Computed values

Lu2ZnHfO6 [P2_1] | r2SCANh | average volume per atom: 12 Å³/atom
Sc2IrO6 [P312] | r2SCAN | mass density: 6.03 g cm⁻³ | atomization energy per atom: 5.97 eV atom⁻¹
BiZn2VO6 [P-1] | r2SCAN | magnetic moment: 0.0 μB per atom
Na2NiAs2 [Cmcm] | r2SCAN | average volume per atom: 22 Å³/atom
V3ReOs2Be2 [C2] | PBE | average volume per atom: 13 Å³/atom
MgMn6Zn2Sn4 [Amm2] | r2SCAN | mass density: 6.75 g cm⁻³ | atomization energy per atom: 2.88 eV atom⁻¹ | density of states at the Fermi level: 0.576 per eV per atom
Li5AlSi2 [P-4m2] | PBE | mass density: 1.71 g cm⁻³ | formation energy with respect to competing phases: -16 meV atom⁻¹ | atomization energy per atom: 2.84 eV atom⁻¹
CrRu2Ir5 [Cmmm] | PBE | largest local moment: 1.27 μB | saturation magnetic polarisation J_s: 0.00 T | abs(P(E_F)): 0.0 % | energy of the lowest non-ferromagnetic order relative to the ferromagnetic state: -12 meV per magnetic atom
Mn5Ni2Zn2Ga [C2/m] | r2SCAN | magnetic moment: 2.0 μB per atom
LuTa3N4 [P6_3/mmc] | r2SCAN | average volume per atom: 11 Å³/atom
SrCaTc2O6 [Pmc2_1] | r2SCAN | average volume per atom: 12 Å³/atom
Lu(OH)3 [P6_3] | r2SCAN+D4 | E_form: -2.1 eV atom⁻¹